According to r2SCAN meta-GGA, Zr3ZnS (Cmcm) has a shear modulus of 39 GPa and a Young's modulus of 106 GPa.